PdPtGe2 (palladium platinum germanide) in No. 31 was studied in MACE-MPA-0 (machine-learned potential) (remark: without LO-TO splitting), where its ω_max(Γ) equals 216 cm^-1.
Within DFT-PBE, WMo3S4Se4 in No. 156 (ε_biax = -1.2% in the (0001) plane) is found to have a calculated Eg (direct) of 1.479 eV.
Within DFT (r2SCAN), ScAlN2 (scandium aluminum nitride) in No. 33 (remark: doubtful: it includes the strain energy of another functional's geometry) is found to have a ΔE (vs. R-3m phase) of -3.63 meV atom⁻¹.
Al3PAs2 in No. 44 was studied in revPBE (remark: without LO-TO splitting), where its ω_max(Γ) equals 403 cm^-1.